1. NbSTe, sheet, same cell size and shape as PtSTe: DFT (r2SCAN) (remark: doubtful) E_vac − E_F 5.2 eV
2. LaI2, sheet: DFT (r2SCAN) E_vac − E_F 3.9 eV
3. CrBi2S2Te2, sheet, strained +4.5% along both in-plane axes: DFT (PBEsol) (remark: doubtful) E_vac − E_F 4.4 eV
4. NaGaSSe, sheet: r2SCAN+D3(BJ) (remark: doubtful) E_vac − E_F 6.6 eV
5. TiVPbS6, sheet: DFT (PBE) E_vac − E_F 6.0 eV
6. ZrTe2, sheet: DFT (PBE) E_vac − E_F 4.9 eV
7. TiPO3, sheet: DFT (PBE) E_vac − E_F 4.5 eV
8. WTaS2Te2, sheet: DFT (r2SCAN) (remark: doubtful) E_vac − E_F 4.8 eV
9. SnHfS2Se2, sheet, same cell size and shape as SnGeS2Se2: DFT (PBEsol) (remark: doubtful) E_vac − E_F 5.6 eV
10. NbWS4, sheet, same cell size and shape as NbWSe4: PBE+rVV10L E_vac − E_F 6.0 eV
11. VTe2, sheet, strained +2% along both in-plane axes: DFT (LDA) E_vac − E_F 4.9 eV
12. WTiSe3Te, sheet, -0.75% biaxial strain in its plane: DFT (PBEsol) (remark: doubtful) E_vac − E_F 5.5 eV